DFT results

Q: What does r²SCAN give for decohesion at a (111) layer of selenium atoms substituting for copper in Cu (Fm-3m) (Se areal density 4.52 nm⁻², i.e. 1 per 4 in-plane primitive cells, uncharged cell, interlayer spacing 2.06 Å at the cut) (remark: not checked against measurements)?
A: The change in the rigid work of separation per Se atom (from the pure crystal's) is -1.59 eV, the peak traction (in rigid separation) is 14.2 GPa and the relative change in the peak traction (from the pure crystal's) is -36.3 %.

Q: What does PBEsol give for decohesion at a (0001) layer of selenium atoms substituting for cobalt in Co (P6_3/mmc) (Se areal density 4.78 nm⁻², i.e. 1 per 4 in-plane primitive cells, uncharged cell, interlayer spacing 1.98 Å at the cut) (remark: not checked against measurements)?
A: The change in the rigid work of separation per Se atom (from the pure crystal's) is -1.78 eV, the peak traction (in rigid separation) is 27.2 GPa and the relative change in the peak traction (from the pure crystal's) is -25.0 %.